DFT results

According to PBEsol, NiSn2 (Fm-3m) has a bulk modulus B of 96 GPa.
At the PBEsol level, PtCu (P4/nmm) shows a bulk modulus B of 222 GPa.
According to PBEsol, Ca7 Mg1 S1 Se1 Te6 (Pm) has a bulk modulus B of 33 GPa.
According to PET-OMAD-S (machine-learned potential), Ga5 Sc4 Si3 (Cm) has a bulk modulus B of 81 GPa.
According to PBEsol, In4PTe3 (Pm-3m) has a bulk modulus B of 55 GPa.
According to PBEsol, Cu3 Sn4 (C2/m) has a bulk modulus B of 83 GPa.
According to PBEsol, InGa2AlSb4 (Amm2) has a bulk modulus B of 49 GPa.
According to r2SCAN, Sr2NiCu (R3m) has a bulk modulus B of 26 GPa.
At the BEEF-vdW level, Ba2PtH4 (I4/mmm) shows a bulk modulus B of 31 GPa.
According to PET-OMAD-S (machine-learned potential), Ga1 In4 P1 Sb4 (R3m) has a bulk modulus B of 45 GPa.
According to HSE06, Hf1 In2 Zn1 (I-4m2) has a bulk modulus B of 87 GPa.
At the PBEsol level, Ba2 O4 Sn1 (Pbam) shows a bulk modulus B of 99 GPa.
According to PET-OMat-S (machine-learned potential), In1 Sc2 Zr1 (Pmmm) has a bulk modulus B of 65 GPa.
At the PET-OMat-S (machine-learned potential) level, Cd1 Hg4 S8 Zn3 (R3m) shows a bulk modulus B of 55 GPa.
According to PBEsol, Br3 F1 K2 V1 (Immm) (remark: not the ground state) has a bulk modulus B of 29 GPa.
At the MACE-MPA-0 (machine-learned potential) level, Mo1 Ta2 W3 (Cmmm) shows a bulk modulus B of 320 GPa.
At the PBEsol level, Mo1 Ta1 W8 (P-1) shows a bulk modulus B of 308 GPa.
According to PBEsol, Au1 Ca1 Ni1 (Imma) has a bulk modulus B of 103 GPa.
At the PBEsol level, Ba3 In4 O9 (R3) shows a bulk modulus B of 116 GPa.
According to PBEsol, Al2 Cu1 Rh1 (P4/mmm) has a bulk modulus B of 166 GPa.
According to PBEsol, As1 Bi1 Lu2 O8 (C2) has a bulk modulus B of 153 GPa.
At the PBEsol level, ScAlSi2O7 (C2) shows a bulk modulus B of 173 GPa.
According to PBEsol, Al1 B2 Ga1 N4 (Pm) has a bulk modulus B of 265 GPa.
According to PBEsol, Au1 O2 Rb1 (C2/m) has a bulk modulus B of 48 GPa.